DFT results

Cd5Hg2STe6 in Cm, +1.2% biaxial strain in the (001) plane; GW (G₀W₀@r2SCAN); computed E_g: 1.0 eV